According to DFT-r2SCAN, tetragonal Ba4Ge3O10 in I4/mmm (remark: without LO-TO splitting) has a highest-frequency Γ mode without LO–TO splitting of 599 1/cm.

At the DFT-PBEsol level, orthorhombic HfTaSi in Ima2 (remark: without LO-TO splitting) shows a highest-frequency Γ mode without LO–TO splitting of 396 1/cm.